| Formula | Symmetry | Theory | Remark | ΔHf [eV per atom] |
|---|---|---|---|---|
| CuAuHf₄C₂ | P6̄m2, hexagonal | DFT (PBEsol) | - | -0.62 |
| AlCu₂Ir₂Ti₃ | Pmm2, orthorhombic | PET-OMat-S (machine-learned potential) | - | -0.41 |
| SnGeSc₄Te₈ | R3m, rhombohedral | HSE06 hybrid DFT | - | -0.99 |
| AlNbF8 | Amm2 | N12 | doubtful: it includes the strain energy of another functional's geometry | -3.23 |
| NiIrMo | P2₁/m, monoclinic | DFT (PBEsol) | - | -0.24 |
| ordered Hf₀.₇₅Ti₀.₂₅O₂ | R3̄m, rhombohedral | DFT (PBEsol) | - | -3.43 |
| Au₃Sb₂ | Ibam, orthorhombic | HSE06 hybrid DFT | - | 0.02 |
| Al₄NiPtCu₂ | Fmm2, orthorhombic | DFT (PBEsol) | - | -0.54 |
| Zn₄SbP₃Br₄ | Cm, monoclinic | rev-vdW-DF2 | - | -0.60 |
| Fe₄O₅ | Cmcm, orthorhombic | r2SCAN+rVV10 | not the ground state | -1.52 |
| HfSe₂ | P6₃/mmc, hexagonal | PET-OMat-S (machine-learned potential) | doubtful: it includes the strain energy of another functional's geometry | -1.15 |
| Rh₂CrMg | P4/mmm, tetragonal | RPA@PBEsol | doubtful: it includes the strain energy of another functional's geometry | -0.27 |
| La2AsBi | P4/mmm | DFT-LDA | - | -1.24 |
| Y₃Si₅N₉O | Pbcm, orthorhombic | optB88-vdW | doubtful: it includes the strain energy of another functional's geometry | -1.73 |
| Mo₅Nb | Cmmm, orthorhombic | PET-OMat-S (machine-learned potential) | - | -0.05 |
| Ni₃Co₅Ru₂ | P3m1, trigonal | PET-OMat-S (machine-learned potential) | - | 0.10 |